{"compound": "gaseous WI⁺", "system": "quintet, cation of: tungsten monoiodide", "method": "ωB97X-D3(BJ)", "Hirshfeld charge on W [e]": 0.76, "Hirshfeld charge on I [e]": 0.23, "unpaired spin population on tungsten from Hirshfeld analysis": 3.98, "unpaired spin population on iodine from Hirshfeld analysis": 0.02}
{"compound": "amorphous InGaZnO4 quenched at 270 K/ps", "system": "Zn atom (bonded to 4 O at 1.92 to 2.00 Å), defect-free, quenched sample 7", "method": "DFT-r2SCAN", "remark": "such values missed their lab check; a learned potential made the glass; the sign means little, as η is near 1", "nuclear quadrupole coupling constant C_Q of ⁶⁷Zn [MHz]": -14.0, "electric field gradient asymmetry parameter": 0.91}
{"compound": "isolated neutral Ni–Pt atom pair", "system": "lowest electronic state found, head-on collision, by centre-of-mass energy", "method": "scalar-relativistic ωB97M-V", "remark": "not checked against measurements; lacks spin-orbit coupling, which matters here", "turning-point distance for a collision energy of 1 eV [Å]": 1.768, "turning-point distance for a collision energy of 3 eV [Å]": 1.690, "turning-point distance for a collision energy of 10 eV [Å]": 1.537, "turning-point distance for a collision energy of 30 eV [Å]": 1.337, "turning-point distance for a collision energy of 100 eV [Å]": 1.089}
{"compound": "Σ11 [1-10](332) symmetrical tilt grain boundary in fcc iridium", "method": "DFT-PBEsol", "remark": "the same calculation in r2SCAN missed its lab check", "γ_GB [J/m2]": 1.554}
{"compound": "amorphous HfO2 with 6.7 OH per nm²", "system": "reaction O-H* + Hf(NMe2)4 → O-Hf(NMe2)3* + HNMe2 (Hf(NMe2)4 = tetrakis(dimethylamido)hafnium) at a full inhibitor layer of butylphosphonic acid (bound by BuPO3H2 + OH* → PC4H10O3* + H2O; 3.3 per nm²), less one molecule per cell,, 1.19 nm² cell", "method": "optB88-vdW//r²SCAN+rVV10", "remark": "not checked against measurements; one patch of a glass that a learned potential made; other bonds change too", "energy of the adsorbed products relative to the separated reactants [eV]": -2.90, "energy of the separated products relative to the separated reactants [eV]": -2.66}
{"compound": "HfCp2Cl2 adsorbed on bare RuO2(110)", "system": "coverage 0.85 per nm², intact", "method": "r²SCAN+rVV10", "remark": "this method missed its lab check; the slab's magnetism is unchecked; the slab's magnetism is probably much exaggerated; at best metastable, as a reacted form is lower in r2SCAN+rVV10", "E_ads (negative for stable adsorption) [eV]": -2.18}
{"compound": "gaseous Ti(OH)", "system": "name: hydroxotitanium", "method": "r²SCAN-D4//ωB97X-D3(BJ)", "remark": "the doublet is spin-contaminated, so the true gap may differ much; a ground state's spin is unsure", "relative electronic energy of the doublet state (quartet = 0) [eV]": 0.34}
{"compound": "pristine Si0.5Ge0.5(100) with buckled dimers in a p(2×2) arrangement", "system": "Si atom (in Cl2HSi; bonded to H and 2 Cl, and to Ge of the surface) of reacted SiHCl3 (split into Cl2HSi (on Ge) and Cl (on Si)), coverage 0.82 per nm²", "method": "r²SCAN on r²SCAN+rVV10 geometries", "remark": "one random arrangement of the alloy; other products may be lower", "ground-state Bader charge of Si [e]": 2.13, "Bader charge on Si in the core-hole state, including the charge of the hole [e]": 1.42, "extra electrons in the adsorbate's Bader volumes with the core hole relative to the ground state (overestimate of charge transfer)": 0.69}
{"compound": "α-quartz GeO2", "space_group": "P3121", "system": "N on O's site, charge +1, spin 1, about C1 symmetry, nucleus: Ge with 3 O at 1.71 to 1.73 Å and 1 N at 1.93 Å, 1.93 Å from the atom with the most spin", "method": "r²SCAN on HSE06 geometries", "remark": "a lower, rearranged state exists", "germanium-73 quadrupole coupling constant (QCC) [MHz]": -52.1, "integrated spin magnetization in the atom's Voronoi volume [electrons]": -0.010}
{"compound": "hydroxylated monoclinic ZrO2(-111), with 4.5 bridging OH per nm²", "system": "reaction O-H* + MoO2Cl2 → O-MoO2Cl* + HCl at a full inhibitor layer of acetylacetone (enol) (bound by Hacac + OH* → C5H7O2* + H2O; 3.0 per nm²), less one molecule per cell,, 1.33 nm² cell", "method": "HSE06-D3(BJ)//r²SCAN+rVV10", "remark": "not checked against measurements; the reference layer relaxed to a lower form", "energy of the separated products relative to the separated reactants [eV]": -1.24}
{"compound": "Ir2Si2Y", "space_group": "No. 129", "system": "r2SCAN structure", "method": "DFT-r2SCAN", "Sharvin conductance per unit area through the (001) plane [×10¹⁵ S/m²]": 0.235, "Sharvin conductance per unit area through the (100) plane [×10¹⁵ S/m²]": 0.565, "Sharvin conductance per unit area through the (110) plane [×10¹⁵ S/m²]": 0.560, "Sharvin conductance per unit area through the (101) plane [×10¹⁵ S/m²]": 0.538, "Sharvin conductance per unit area through the (111) plane [×10¹⁵ S/m²]": 0.543}
{"compound": "clean Ru(0001)", "system": "Si atom (in CH3Cl2Si; bonded to C and 2 Cl, and to Ru of the surface) of reacted SiMeCl3 (split into CH3Cl2Si (on Ru) and Cl (on Ru)), coverage 0.99 per nm²", "method": "r²SCAN ΔSCF on r²SCAN+rVV10 geometries", "remark": "its lab check passed, but had no case like this; other products may be lower", "Si 2p3/2 binding energy (referenced to the Fermi level, calibrated to one measured line) [eV]": 100.84}
{"compound": "gaseous Sc(OH)2", "system": "name: dihydroxoscandium", "method": "binary-encounter-Bethe (BEB) theory on Hartree-Fock orbitals with an ωB97M-V threshold", "remark": "not checked against measurements; Hartree-Fock's electronic state may differ from DFT's", "electron-impact total ionization cross section (TICS) at 8 eV [Å²]": 0.604, "electron-impact total ionization cross section (TICS) at 10 eV [Å²]": 1.14, "electron-impact total ionization cross section (TICS) at 12 eV [Å²]": 1.54, "electron-impact total ionization cross section (TICS) at 15 eV [Å²]": 2.32, "electron-impact total ionization cross section (TICS) at 20 eV [Å²]": 3.76, "electron-impact total ionization cross section (TICS) at 30 eV [Å²]": 5.68}
{"compound": "V2AlC", "space_group": "P63/mmc", "system": "Co migration by the vacancy mechanism, on Al's site, paired with a vacancy of Al", "method": "DFT-r2SCAN", "remark": "not checked against measurements", "vacancy–solute binding energy, positive for attraction [eV]": -0.07}
{"compound": "MoSi2", "space_group": "No. 139", "system": "free-standing (101) nanofilm (thickness 1.19 nm), 12 atomic layers, both faces Si-terminated and cut 0.99 Å above the next Mo layer, 300 K, current along [010]", "method": "DFT-r2SCAN", "remark": "not checked against measurements", "conductance per unit width in the ballistic limit (Fermi energy shifted by -0.2 eV) [G₀/nm]": 8.31, "conductance per unit width in the ballistic limit (Fermi energy shifted by -0.1 eV) [G₀/nm]": 8.21, "conductance per unit width in the ballistic limit (Fermi energy shifted by +0.1 eV) [G₀/nm]": 6.44, "conductance per unit width in the ballistic limit (Fermi energy shifted by +0.2 eV) [G₀/nm]": 5.37}
{"compound": "h-BN", "system": "substitutional S on the N site (S_N)", "method": "DFT-HSE06", "nearest-neighbour S–B distance, charge state +1 [Å]": 1.79, "S displacement from the ideal lattice site, charge state +1 [Å]": 0.79, "nearest-neighbour S–B distance, charge state 0 [Å]": 1.83, "S displacement from the ideal lattice site, charge state 0 [Å]": 1.01, "nearest-neighbour S–B distance, charge state -1 [Å]": 1.87, "S displacement from the ideal lattice site, charge state -1 [Å]": 1.20}
{"compound": "gas-phase DEA channel Fe(CO)(NO) + e⁻ → Fe(NO)⁻ + CO", "method": "B2GP-PLYP-D3(BJ)//ωB97X-D3(BJ)", "remark": "not checked against measurements", "thermochemical threshold at 0 K [eV]": -0.12}
{"compound": "RP-phase Sr3Hf2O7", "system": "stress-free, space group Cmc21", "method": "r²SCAN+rVV10", "remark": "not checked against measurements", "average length of the bonds to strontium [Å]": 2.639, "shortest Sr–ligand distance [Å]": 2.430, "effective coordination number of Sr": 7, "maximum atomic displacement of Sr relative to its ideal position [Å]": 0.18, "average length of the bonds to hafnium [Å]": 2.075, "shortest Hf–ligand distance [Å]": 2.064}
{"compound": "amorphous In-Zn oxide (In:Zn = 1:2)", "system": "O atom (bonded to 2 In and 2 Zn at 2.00 to 2.26 Å), defect-free, quenched sample 2", "method": "LAK on r²SCAN geometries", "remark": "such values missed their lab check; a learned potential made the glass", "¹⁷O quadrupole coupling C_Q (eQV_zz/h) [MHz]": 2.58}
{"compound": "amorphous TiO2 film surface with an areal OH density of 4.1/nm²", "system": "inhibitor layer of bis(dimethylamino)dimethylsilane (bound by SiMe2(NMe2)2 + H* → SiC4H12N* + C2H7N), 1.46 nm² cell", "method": "ωB97M-V//r²SCAN+rVV10", "remark": "r2SCAN+rVV10 missed its lab check on layers' densities and losses; one patch of a glass that a learned potential made", "incremental reaction energy per molecule from 0 to 0.7 molecules per nm² [eV]": -1.41, "incremental reaction energy per molecule from 0.7 to 1.4 molecules per nm² [eV]": -1.49, "incremental reaction energy per molecule from 1.4 to 2 molecules per nm² [eV]": -1.20, "incremental reaction energy per molecule from 2 to 2.7 molecules per nm² [eV]": -0.73}
{"compound": "amorphous SiC:H with a hydrogen content of 42 at.% (simulation cell Si40C44H60)", "system": "reaction Si-H + H2O → Si-OH + H2 of one molecule with one Si-H bond, at one 1.49 Å bond picked for a low product, with the attacked Si bonded to 1 H and 3 C, and the leaving H to 1 Si", "method": "transition-state theory on r²SCAN+rVV10", "remark": "not checked against measurements; the glass is a bond-switching model; no tunnelling or back reaction", "log10 of the frequency factor in s⁻¹ at 25 °C, zero-point term included": 13.9, "lg k at 400 °C (rate constant k in s⁻¹, reactant molecule already beside the bond)": -1.5, "log10 of the reaction rate per bond in s⁻¹ at 400 °C, in equilibrium with the gas at 1 bar": -5.5, "log10 of the frequency factor in s⁻¹ at 400 °C, zero-point term included": 12.9, "lg k at 900 °C (rate constant k in s⁻¹, reactant molecule already beside the bond)": 4.3, "log10 of the reaction rate per bond in s⁻¹ at 900 °C, in equilibrium with the gas at 1 bar": -0.6}
{"compound": "reaction MoO2(acac)2* → MoO2(acac)* + acac* on Mo(321)", "system": "acac: acetylacetonate", "method": "rev-vdW-DF2", "remark": "this method puts whole depositions too far uphill", "reaction energy with each species adsorbed separately [eV]": -2.35}
{"compound": "the gas-phase reaction AlH2(SiH3) → AlH(SiH3) + H", "method": "a collision-limit estimate on PBE0-D3(BJ)", "remark": "not checked against measurements", "upper bound on log10(k∞/s⁻¹) at 200 °C": -19.6, "upper bound on log10(k∞/s⁻¹) at 300 °C": -13.3, "upper bound on log10(k∞/s⁻¹) at 400 °C": -8.9}
{"compound": "an adlayer of atomic N on Si-terminated TiSi(210) (axes b < c < a)", "system": "0.97 nm² cell", "method": "optB88-vdW//rev-vdW-DF2", "remark": "not checked against measurements; the surface itself rearranges", "mean formation energy per adsorbate at 10.3 per nm², against N2(g) [eV]": -1.07}
{"compound": "α-GeSe", "system": "substitutional O on the Se site (O_Se), with the pure elements as reservoirs", "method": "rev-vdW-DF2 with HSE06 band edges", "remark": "not checked against measurements", "formation energy with the Fermi level at midgap [eV]": -1.30, "energetically most favorable charge state, Fermi level halfway between VBM and CBM [e]": 0.00}
{"compound": "the gas-phase protolysis TiCl4 + H2O2 → Ti(OOH)Cl3 + HCl", "method": "ωB97X-D3(BJ)", "d(Ti-Cl) for the reacting bond of reactant 1 [Å]": 2.16, "BO_Mayer(Ti–Cl) of the reacting bond in reactant 1": 1.20, "Hirshfeld charge q_Ti in reactant 1 [e]": 0.42, "separation between the H and O atoms of the second reactant's reacting bond [Å]": 0.97, "Mayer bond order (MBO) of the reactive H–O bond in the second reactant": 0.98}
{"compound": "4H-SiC(0001), with one OH on each top Si atom", "system": "etch step (*C)3Si(OH) + H2O(g) + H2O(g) → (*C)2Si(OH)2 + *CH + H2O(g) (H2O breaking the Si-C back bond, with a second H2O as the proton's relay), 0.98 nm² cell", "method": "rev-vdW-DF2//r²SCAN+rVV10", "remark": "not checked against measurements; a better way to the gas may need less; on the hexagonally stacked one of this polytype's two terraces", "energy required to desorb the volatile reaction product [eV]": 0.50}
{"compound": "aqueous Si–Ge hydrolysis (cluster: Si(GeH3)(OH)2-GeH3, model for: SiGe, reagent: H2O, assisting species: NH3)", "system": "3 further explicit waters, etchant at 1 mol/L, an alternative to the lowest path found, associative path", "method": "PBE0-D3(BJ)/SMD//B3LYP-D4", "remark": "this method missed its lab check; ωB97M-V's barriers for Ge and SiGe are far above those from measured etch rates", "Δ‡G at 25 °C (greatest increase from the reactants or any preceding local minimum) [kJ mol⁻¹]": 56.5}
{"compound": "amorphous Si44N62H26 (a model of SiN:H at 20 at.% H concentration)", "system": "reaction Si-H + HF → Si-F + H2 of one molecule with one Si-H bond, at one 1.49 Å bond picked for a low product, with the attacked Si bonded to 1 H and 3 N, and the leaving H to 1 Si", "method": "r²SCAN+rVV10", "remark": "the glass is a bond-switching model", "ZPE correction to the energy of the reactant complex (relative to the isolated molecule and pristine glass) [eV]": 0.08, "zero-point energy (ZPE) contribution to the transition state energy, referenced to the isolated molecule and the empty glass [eV]": -0.01, "zero-point contribution to the reaction energy (referenced to the isolated molecule and the empty glass, by-product in the gas phase) [eV]": -0.14}
{"compound": "Al-terminated CsCl-type NiAl(100) with one adsorbed Al atom per cell", "system": "131 Å² surface cell", "method": "DFT-r2SCAN", "⟨d(Al–Al)⟩ for adsorbate–substrate bonds [Å]": 2.60}
{"compound": "vitreous ZrSiO4", "system": "reaction Zr-O + H2O → Zr-OH + H-O of one molecule with one Zr-O bond, at one 2.09 Å bond picked for a low transition state, with the attacked Zr bonded to 5 O, and the leaving O to 3 Zr at angles of 98° and 149° to the bond", "method": "transition-state theory on r²SCAN+rVV10", "remark": "not checked against measurements; a learned potential made the glass; other bonds change too; the search is unsure in glasses with a metal; the attacked bond doesn't fully break; no tunnelling or back reaction", "lg k at 400 °C (rate constant k in s⁻¹, reactant molecule already beside the bond)": 10.9, "log10 of the reaction rate per bond in s⁻¹ at 400 °C, in equilibrium with the gas at 1 bar": 10.9, "lg k at 900 °C (rate constant k in s⁻¹, reactant molecule already beside the bond)": 11.9, "log10 of the reaction rate per bond in s⁻¹ at 900 °C, in equilibrium with the gas at 1 bar": 9.0}
{"compound": "tetragonal (P42/nmc) ZrO2 with Ti on 6.25% of the cation sites", "system": "stress-free, one quasi-random Zr30Ti2O64 cell", "method": "DFT-HSE06", "remark": "not checked against measurements", "pseudocubic short-axis length [Å]": 5.066, "intermediate edge length of the pseudocubic cell [Å]": 5.068, "largest of the three pseudocubic cell lengths [Å]": 5.216}